Computed values

Formula; Case; Method; Remark; Change in the vacuum-level step ΔE_vac due to doping (high-E_vac minus low-E_vac surface, labeled before doping) [eV]
substrate-free Hf0.5Zr0.5O2 film 6 cation layers thick, cut parallel to the (001) plane of the monoclinic P21/c crystal; Hf and Zr in alternate planes, 2×1 cell, bare, doped with 1 Y for Hf and 1 interstitial H per 53 Å² cell, dopants in the middle layers; PBEsol on r²SCAN+rVV10 geometries; "not checked against measurements; its sign can depend on which middle layer the dopants took"; -0.26
a free-standing (101) film of 6 cation layers cut from tetragonal (P42/nmc) HfO2; indexed on a 3.6 × 3.6 × 5.2 Å cell, with 2 H2O taken up on each face, doped with 2 Y for Hf and 1 O vacancy per 45 Å² cell, dopants in the middle layers; PBEsol on r²SCAN+rVV10 geometries; "not checked against measurements; the doped film is only metastable; sensitive to the arrangement of H; its sign can depend on which middle layer the dopants took"; 0.79